Computed values

Ga2NP (space group P1), Se substituting for P (site 2 of 2), 1 in 8 by r2SCAN+D4 (remark: doubtful: it includes the strain energy of another functional's geometry) → substitutional energy 0.65 eV
Sc4CoSb (space group C2/c), neutral antisite Sc on the Sb sublattice, 24-atom simulation cell by r2SCAN → average nearest-neighbor outward relaxation at the defect site 0.030 angstrom, maximum displacement of a host atom from its unrelaxed position 0.370 angstrom